First-principles data

crystal & functional & remark & log10 of the desorption rate constant in s⁻¹ (200 °C) & log10 of the desorption rate constant in s⁻¹ (300 °C) & log10 of the desorption rate constant in s⁻¹ (400 °C) \\
\hline
Mo(110) with adsorbed SiCl$_2$ & detailed balance with unit sticking on optB88-vdW//rev-vdW-DF2 & the same calculation in rev-vdW-DF2 missed its lab check on binding energies & -14.0 & -8.7 & -5.0 \\